Task: estimate the r²SCAN-D4/SMD//B3LYP-D4 result for the aqueous B(OH)$_2$-NHSiH$_3$ + HF reaction (B–N cleavage, SiBN cluster model) (3 additional explicit water molecules, 1 M etchant, associative mechanism) (remark: this method missed its lab check).
Answer: G$_{rel}$ of the reactant complex (RC) at 25 °C, with the infinitely separated reactants set to zero 14.4 kJ mol⁻¹, ΔG at 25 °C from the separated reactants to the first transition state (B–F bond formation with hydrogen transfer) 66.4 kJ mol⁻¹, relative free energy ΔG of the adduct IM1 at 25 °C (separated reactants taken as zero) 42.8 kJ mol⁻¹, Gibbs energy ΔG at 25 °C of transition state 2 (2 hydrogen transfers) referenced to infinitely separated reactants 40.6 kJ mol⁻¹, ΔG(IM2) relative to isolated reactants (adduct, T = 25 °C) -2.3 kJ mol⁻¹ and G(TS3, B-N breaking) − ΣG(isolated reactants) at 25 °C 11.1 kJ mol⁻¹

Q: What does HSE06 on r²SCAN geometries give for an O atom (bonded to 1 In, 1 Ga and 1 Zn; 3.28 Å from the defect) at an O vacancy holding one H (charge +1; as H on metal; the missing O was bonded to 3 In and 1 Ga; nearest metals Ga at 1.9 Å, In at 2.3 Å, In at 2.4 Å, In at 2.5 Å and In at 3.0 Å) in amorphous InGaZnO4 of low density (5.53 g/cm³) (remark: such values missed their lab check; a learned potential made the glass)?
A: The electric quadrupole coupling constant C_Q of the O-17 nucleus is 4.26 MHz.